## non-crystalline Ga-Zn oxide of metal composition Ga:Zn = 1:1, O atom (bonded to 3 Ga; 2.86 Å from the defect) at an O vacancy holding one H (charge +1; as H on metal; the missing O was bonded to 3 Ga; nearest metals Ga at 1.7 Å, Ga at 2.0 Å, Ga at 2.7 Å, Zn at 3.2 Å and Zn at 3.2 Å)
r²SCAN results
remark: such values missed their lab check; a learned potential made the glass
NQCC C_Q for ¹⁷O: 3.85 MHz
asymmetry η_Q of the quadrupole coupling tensor: 0.79

## non-crystalline In-Ga oxide of metal composition In:Ga = 3:1, O atom (neighbours Ga at 1.91 Å (which has 5 O), Ga at 1.92 Å (5 O), In at 2.13 Å (5 O); H at 2.28 Å; 2.28 Å from the defect) at interstitial H (charge -1; as H on metal; nearest metals In at 1.7 Å, Ga at 2.3 Å, In at 3.0 Å, Ga at 3.2 Å and Ga at 3.2 Å)
LAK on r2SCAN geometries results
remark: such values missed their lab check; a learned potential made the glass; the structure isn't a minimum in HSE06; usually not the lowest form at this charge; includes a lasting rearrangement of the glass
NQCC C_Q for ¹⁷O: 5.97 MHz
asymmetry η_Q of the quadrupole coupling tensor: 0.27

## In-Ga-Zn oxide (amorphous, 2:2:1 metal atomic ratio), O atom (bonded to 2 In and 2 Zn; 3.75 Å from the defect) at interstitial H (charge +1; as a hydroxyl; nearest metals Ga at 2.3 Å, Ga at 2.3 Å, Zn at 2.4 Å, Zn at 2.5 Å and In at 2.6 Å)
LAK on r2SCAN geometries results
remark: such values missed their lab check; a learned potential made the glass; includes a lasting rearrangement of the glass
NQCC C_Q for ¹⁷O: 3.54 MHz

## In-Ga-Zn oxide (amorphous, 3:1:2 metal atomic ratio), O atom (bonded to 2 In and 2 Zn at 1.94 to 2.22 Å), defect-free quenched configuration #5
LAK on r2SCAN geometries results
remark: such values missed their lab check; a learned potential made the glass
NQCC C_Q for ¹⁷O: 3.17 MHz

## InGaZnO4 (amorphous, quench rate = 3 K/ps), O atom (bonded to 1 In, 2 Ga and 1 Zn; 2.78 Å from the defect) at an O vacancy holding one H (charge -1; as H on metal; the missing O was bonded to 2 Ga and 1 Zn; nearest metals Ga at 1.6 Å, Zn at 1.7 Å, Ga at 2.1 Å, Ga at 3.1 Å and Zn at 3.5 Å)
r²SCAN results
remark: such values missed their lab check; a learned potential made the glass; it may ionize in a larger cell; metals trap two of the electrons, and in HSE06 such forms are almost never as stable as charge +1
NQCC C_Q for ¹⁷O: 2.65 MHz
asymmetry η_Q of the quadrupole coupling tensor: 0.16

## non-crystalline In-Ga oxide of metal composition In:Ga = 1:2, O atom (bonded to 1 In and 2 Ga at 1.86 to 2.14 Å), defect-free quenched configuration #2
r2SCAN with semicore states results
remark: such values missed their lab check; a learned potential made the glass
NQCC C_Q for ¹⁷O: 3.23 MHz

## non-crystalline In-Zn oxide of metal composition In:Zn = 2:1, O atom (bonded to 2 In and 1 Zn; 3.08 Å from the defect) at an O vacancy (charge 0; the missing O was bonded to 3 In; nearest metals In at 1.6 Å, In at 2.0 Å, In at 2.3 Å, In at 3.6 Å and In at 3.6 Å)
LAK on r2SCAN geometries results
remark: such values missed their lab check; a learned potential made the glass; it may ionize in a larger cell
NQCC C_Q for ¹⁷O: 4.29 MHz

## non-crystalline In-Zn oxide of metal composition In:Zn = 1:5, O atom (bonded to 4 Zn; to 5 Zn without the defect; 2.98 Å from the defect) at an O vacancy (charge 0; the missing O was bonded to 4 Zn; nearest metals Zn at 1.4 Å, Zn at 1.7 Å, Zn at 2.1 Å, Zn at 2.5 Å and Zn at 3.6 Å)
r²SCAN results
remark: such values missed their lab check; a learned potential made the glass
NQCC C_Q for ¹⁷O: -2.99 MHz
asymmetry η_Q of the quadrupole coupling tensor: 0.72